With LAK on r2SCAN geometries, we obtain for an O atom (bonded to 2 Ga and 1 Zn; 3.70 Å from the defect) at interstitial H (charge -1; as a hydroxyl; nearest metals Zn at 2.6 Å, In at 2.6 Å, Ga at 2.6 Å, Zn at 2.6 Å and Ga at 2.7 Å) in a-InGaZnO (In:Ga:Zn = 5:1:3) (remark: such values missed their lab check; a learned potential made the glass; it may ionize in a larger cell; metals trap two of the electrons, and in HSE06 such forms are almost never as stable as charge +1; includes a lasting rearrangement of the glass) a quadrupole coupling C_Q of ¹⁷O of 3.16 MHz.
With HSE, we obtain for Al_{Mg}-Ti_{Mg} in magnesia (charge +1, spin 1, about C2v symmetry, nucleus: O with 5 Mg at 2.05 to 2.11 Å and 1 Ti at 2.17 Å, 2.17 Å from the atom with the most spin, mean of 2 alike) an isotropic ¹⁷O hyperfine coupling a of 1.02 MHz, an axial ¹⁷O hyperfine coupling b (A∥ = a + 2b) of -1.57 MHz, a quadrupole coupling eQVzz/h of ¹⁷O of 0.29 MHz, a field-gradient asymmetry η of 0.59, a net spin on the atom (in its Voronoi cell) of 0.047 electrons and a net p spin on the atom (in its PAW sphere) of 0.012 electrons.
With HSE, we obtain for interstitial H near the interface of HfO2/SiO2 on Si(001) (2.0 Å into the amorphous HfO2 from interface 3, the second interface of SiO2 with HfO2, bonded to 1 O at charge +1, bonded to 2 Hf at charge -1, Fermi level at the VBM of Si, against H2 molecules) (remark: one site in one model; not checked against measurements) a formation energy (charge +1) of -0.06 eV.
With r2SCAN+rVV10, we obtain for the etch step (*Ge)(*GeH)2Ge(OH) + H2O(g) + NH3(g) → (*Ge)(*GeH)Ge(OH)2 + *GeH2 + NH3(g) (H2O breaking the Ge-Ge chain bond, with NH3 as the proton's relay) on H-terminated Ge(110) (one H per surface Ge atom) (1.36 nm² surface cell) (remark: its k-points omit Γ, so the gap may be too wide) a calculated gap of the thin slab with its surface states (before the step) of 2.12 eV, a calculated gap of the thin slab with its surface states (at the transition state) of 1.98 eV and a calculated gap of the thin slab with its surface states (after the step, with any gaseous product gone) of 2.04 eV.
Calculations on an ordered monolayer of the alkyne C8H6 (R-C≡CH → RCC* + ½ H2, R = phenyl) on pristine (111) facet of Au (2-molecule cell, 3.92 molecules/nm²) with rev-vdW-DF2 (remark: this kind of calculation missed its lab check; without the herringbone reconstruction) yield a monolayer thickness (from the uncoated surface's top atom to the molecules', not counting H) of 5.9 Å.
With RPBE//r2SCAN+rVV10, we obtain for the reaction (O)2GaMe* + H2O → (O)2Ga(OH)* + CH4 (co-reactant's ligand exchange; following O-H* + GaMe3 → O-GaMe2* + CH4 and then O-H* + O-GaMe2* → (O)2GaMe* + CH4; the grafted Ga is bonded to two O of the surface) on OH-covered a-SiO2 with 4.1 OH sites per nm² (1.45 nm² supercell) (remark: not checked against measurements; one patch of a glass that a learned potential made) an adsorption energy before reaction (negative if bound) of -0.72 eV, a reaction energy (from the separated reactants to the separated products) of -0.35 eV, a reaction energy (from the separated reactants to the adsorbed products, before desorption) of -0.33 eV and a desorption energy of the gaseous product of -0.02 eV.
With r2SCAN+rVV10, we obtain for the band of the antisymmetric deformation of CH3 bonded to three Ru (2 modes per cell) at the reacting site after the step InMe3 → InMe2* + Me* on bare Ru(0001) (1.0 nm² cell) (remark: such values missed their lab check in r2SCAN+rVV10; the product may have lower forms) a harmonic wavenumber of the band's lowest mode of 1309 cm-1 and a harmonic wavenumber of the band's highest mode of 1318 cm-1.
Calculations on the 17 non-hydroxyl O atoms (those within 4 Å of the defect) at two interstitial H from a split H2 (charge 0; as one H on metal and a hydroxyl; the metals nearest to either H are Zn at 1.6 Å, Zn at 1.7 Å, In at 2.6 Å, Zn at 2.6 Å and In at 2.6 Å) in a-In-Zn-O (cation ratio In:Zn = 2:1) with r²SCAN (remark: not checked against measurements; a learned potential made the glass) yield a mean initial-state O 1s binding-energy shift (relative to the same atoms without the defect) of -0.03 eV.
With rev-vdW-DF2, we obtain for (CH3)3CNH2 on NH-precovered Mo(110) (10.7 NH/nm²) (surface cell area 1.12 nm²) a shortest bond from adsorbate N to surface Mo of 2.48 Å, a longest C-C bond length within the adsorbate of 1.54 Å and a C-N bond length within the adsorbate of 1.50 Å.
With r2SCAN+rVV10, we obtain for tetragonal (P4mm) BaTiO3(001) sandwiched between short-circuited Pt(001) electrodes (17 cation planes thick, ending in BaO, fcc Pt strained to fit the film, abrupt single-domain model, with Ca in place of all the outermost cations at its top interface, polarized away from the top interface, at the interface that the polarization points toward) (remark: not checked against measurements) an areal density of contacts from the film's Ba to the electrode's Pt of 31.8 per nm², a shortest length of contacts from the film's Ba to the electrode's Pt of 3.15 Å and a mean length of contacts from the film's Ba to the electrode's Pt of 3.98 Å.
Calculations on a-Ti60Si15O25 (liquid-quenched) with GGA-PBEsol (remark: a learned potential made the glass) yield a density of 4.60 g/cm³.
Calculations on a Ni_{Hf} center in hafnium orthosilicate [I41/amd, tetragonal] (charge -2, spin 1, about C2v symmetry, nucleus: Si with 4 O at 1.61 to 1.64 Å, 3.45 Å from the atom with the most spin, mean of 2 alike) with r2SCAN on HSE06 geometries (remark: the isotropic part lacks core polarization) yield an isotropic ²⁹Si hyperfine coupling a of -3.36 MHz and an axial ²⁹Si hyperfine coupling b (A∥ = a + 2b) of -0.58 MHz.
With r²SCAN, we obtain for an O atom (bonded to 4 In; 3.55 Å from the defect) at an O vacancy (charge +2; the missing O was bonded to 3 In and 1 Zn; nearest metals In at 2.2 Å, In at 2.4 Å, In at 2.4 Å, Zn at 2.9 Å and Ga at 3.5 Å) in a-InGaZnO (In:Ga:Zn = 2:1:1) (remark: not checked against measurements; a learned potential made the glass; includes a lasting rearrangement of the glass; without the cell's charged background, about 0.2 eV higher per unit of positive charge; with the core hole its sign may differ) an initial-state O 1s binding-energy shift (relative to its element's mean in the defect-free film) of 0.18 eV and an initial-state O 1s binding-energy shift (relative to the same atom without the defect) of 0.23 eV.
With DD-RSH-CAM, we obtain for a Co_{Ge} center in hexagonal germanium oxide (remark: this method missed its lab check on levels) an emission width at 300 K (electron capture at charge 0) of 0.82 eV.
With r2SCAN+rVV10, we obtain for one CO2 molecule in borosilicate glass (BSG) with 4 B atoms per 15 Si atoms (Si30B8O72 cell) (at one cell's bottleneck, in a ring of 8 Si, 2 B and 10 O atoms, centred 1.78 Å from the nearest atom of the undisturbed glass, closest contact C to O 2.39 Å, at the transition state) (remark: the glass is a bond-switching model) a harmonic wavenumber of the guest with the glass held still (7th highest mode) of 130 cm-1 and a harmonic wavenumber of the guest with the glass held still (8th highest mode) of 120 cm-1.
With r2SCAN on HSE06 geometries, we obtain for Si_{Hf}-Ti_{Hf} in monoclinic hafnium dioxide [P21/c, monoclinic] (charge +1, spin 1/2, about C1 symmetry, nucleus: Si with 5 O at 1.70 to 1.88 Å, part of the defect, 1.77 Å from the atom with the most spin) (remark: a lower, rearranged state exists) a net spin on the atom (in its Voronoi cell) of -0.007 electrons.
With r²SCAN, we obtain for P at the coincidence interface of Ir(111) with TiN(001) (most stable site, one solute atom per 1.02 nm², matched at 16:11 surface cells, rotated by 4.3°, TiN strained by 3.6% and 0.3%) (remark: an idealized interface, with no sites tried inside the TiN) a shortest P-Ir distance from the solute of 2.36 Å, a shortest P-Ti distance from the solute of 2.96 Å, a shortest P-N distance from the solute of 3.08 Å, a Bader charge of the P solute of 0.10 e and a Voronoi volume of the P solute of 13.7 Å³.
Calculations on a Gd_{Ga} center in luzonite AlGa3As4 (alloy with an ordered atomic arrangement) with r²SCAN yield a Bader charge of the Gd atom (defect charge 0) of 1.67 e.
With r2SCAN with HSE06 band edges, we obtain for a F_{P} center in Al3GaP4 [P-43m, cubic] (alloy with an ordered atomic arrangement) (remark: a further charge may be stable) a highest stable charge of 2 e and a lowest stable charge of 0.00 e.
Calculations on a Ru_{i} center in Al4Sb3As [P-43m, cubic] (alloy with an ordered atomic arrangement) with HSE (remark: a lower state may be missing; spin-orbit coupling matters here, and is left out; less sure for a partly filled d or f shell; this method missed its lab check) yield a transition level above valence band (+1/0) of 0.63 eV and a transition level below conduction band (+1/0) of 0.80 eV.
With harmonic transition-state theory on RPBE//rev-vdW-DF2, we obtain for Rh(acac)3(a) + O(a) = Rh(acac)2(a) + CH3C(O)2CHC(CH3)O(a) on Rh(100) (acac: acetylacetonate) (remark: the path may rise further; only an estimate, as no saddle converged) a log10 of the forward rate constant in s⁻¹ (200 °C, per site at unit coverages) of 1.2, a log10 of the forward rate constant in s⁻¹ (300 °C, per site at unit coverages) of 3.3, a log10 of the forward rate constant in s⁻¹ (400 °C, per site at unit coverages) of 4.7 and a log10 of the backward rate constant in s⁻¹ (300 °C, per site at unit coverages) of 4.4.
Calculations on a Ga atom (bonded to 4 O; 3.15 Å from the defect) at interstitial H (charge -1; as a hydroxyl; nearest metals Zn at 2.4 Å, In at 2.5 Å, Zn at 2.6 Å, Zn at 3.0 Å and In at 3.0 Å) in amorphous In-Ga-Zn oxide (In:Ga:Zn = 2:1:2) with HSE06 on r2SCAN geometries (remark: such values missed their lab check; a learned potential made the glass; it may ionize in a larger cell; metals trap two of the electrons, and in HSE06 such forms are almost never as stable as charge +1; includes a lasting rearrangement of the glass) yield a quadrupole coupling C_Q of ⁷¹Ga of -18.0 MHz.
Calculations on 1L TaOClI (NbOI2 prototype) with alternating Cl and I bridges and Cl-bridged metal dimers (high-symmetry nonpolar form, at the FE lattice parameters) with r2SCAN+rVV10 (remark: not checked against measurements; it has no polar well) yield an energy relative to the polar form of 0.0 meV per 8-atom cell.
Calculations on an isolated 0.71 nm thick (0001) slab of tungsten monocarbide [P-6m2, hexagonal] (5 atomic layers thick, W-terminated top and bottom, top side covered with 6.8 ordered Cl adatoms per nm²) with PBEsol on rescaled r2SCAN geometries yield a density of states at the Fermi level (per atom of the conductor) of 0.511 states/(eV atom).
Calculations on wurtzite GaN co-doped with Mg (37.5% of cation sites) and Mo (12.5% of cation sites) (fully relaxed, single Ga24Mg18Mo6N48 SQS) with HSE (remark: not checked against measurements) yield a static permittivity perpendicular to c (at fixed strain) of 12.09 and a static permittivity along c (at fixed strain) of 16.40.
Calculations on a Zn atom (neighbours O at 1.91, 2.03 and 2.04 Å; H at 1.73 Å; nearest metal In at 3.13 Å; 1.58 Å from the defect) at an O vacancy holding one H (charge 0; as H on metal; the missing O was bonded to 1 In and 2 Zn; nearest metals Zn at 1.6 Å, In at 2.1 Å, In at 2.5 Å, Ga at 3.0 Å and Zn at 3.0 Å) in a-InGaZnO (In:Ga:Zn = 1:1:4) with HSE06 on r2SCAN geometries (remark: a learned potential made the glass; this form is never the stable one in HSE06) yield a net s spin on the atom (in its PAW sphere) of -0.002 electrons, a net p spin on the atom (in its PAW sphere) of 0.003 electrons and a net d spin on the atom (in its PAW sphere) of 0.006 electrons.
Calculations on the reaction Ni(tmeda)Cl* → Ni(tmeda)* + Cl* on Ni/Si-terminated NiSi(010) (axes b < a < c) (tmeda: tetramethylethylenediamine) with RPBE//rev-vdW-DF2 (remark: may include a sideways shift of the top layer, which this method favours; only an estimate, as no saddle converged) yield an activation barrier from the adsorbed reactant of 0.08 eV.
With r2SCAN+rVV10//rev-vdW-DF2, we obtain for the surface step SiI3N(C(CH3)(NCH3))(CH3)* → SiI2N(C(CH3)(NCH3))(CH3)* + I* on the Sc/Si-terminated ScSi(010) surface (axes c < a < b) (remark: the same calculation in rev-vdW-DF2 missed its lab check; it probably has a faster way to split; no saddle, as the path falls straight to the products; a reactant or product has no intact minimum; further bonds break past the saddle) an energy of the proposed path's top relative to the gas-phase reactant of -1.63 eV.
Calculations on an ordered monolayer of the thiol C12H26S (R-SH → RS* + ½ H2, R = dodecyl) on bare CoSi2(111), ending in a Si-Co-Si trilayer (2-molecule cell, 3.28 molecules/nm²) with optB88-vdW on rev-vdW-DF2 geometries (remark: not checked against measurements) yield a reaction energy per molecule (from the uncoated surface and the gas, negative if favourable) of -2.60 eV.
With DD-RSH-CAM, we obtain for a Rh_{Al} center in Al3InP4 [P-43m, cubic] (alloy with an ordered atomic arrangement) a distance from the Rh atom to its nearest neighbour, P (charge +2) of 2.26 Å, a displacement of the Rh atom from the lattice site (charge +2) of 0.01 Å, a distance from the Rh atom to its nearest neighbour, P (charge +1) of 2.30 Å, a displacement of the Rh atom from the lattice site (charge +1) of 0.02 Å, a distance from the Rh atom to its nearest neighbour, P (charge 0) of 2.31 Å and a displacement of the Rh atom from the lattice site (charge 0) of 0.11 Å.
Calculations on C impurity at the coincidence-matched Ir(111)/Ta(110) (bcc) heterointerface (one solute per 0.77 nm² of interface, lattice-matched at 6:5 surface cells with a 19.5° twist, mismatch strain of 0.8% and -1.3% taken up by Ta) with RPBE (remark: the same calculation in r2SCAN missed its lab check; an idealized interface, with no sites tried inside the Ta; the conductor would break within itself first) yield a Rice-Wang change in the work of separation per solute atom (negative if embrittling) (solute on the Ir fracture surface) of 0.31 eV.
Calculations on the reaction O-H* + GaCl3 → O-GaCl2* + HCl (first ligand exchange) on OH-covered a-InGaZnO4 with 6.9 OH sites per nm² (1.16 nm² supercell) with r2SCAN+rVV10 (remark: one patch of a glass that a learned potential made) yield a change in the cell's outward dipole (after the step, with any gaseous product gone, from the surface before the step) of -0.60 e Å.